[PET-MAD-S 1.6 (machine-learned potential)] orthorhombic HfZr3O8 in Amm2, #38, uniaxial strain ε = -1.5% along [001]: energy relative to the unstrained cell = 2.312 meV/atom, uniaxial stress, positive in tension = -4.544 GPa